DFT results

compound  space group  functional  remark  excess enthalpy over a mechanical mixture of I-42d MgZnTe2 and I-42d CdZnTe2 [meV per atom]
MgCdZn2Te4  I-4  rev-vdW-DF2  doubtful: it includes the strain energy of another functional's geometry  0.392